First-principles data

Q: What does PBE give for AlSc2GaIn2N6 (space group Cm)?
A: The energy of mixing from In2GaAl3N6 and In2GaSc3N6 in the P31m structure is -3.732 meV/atom.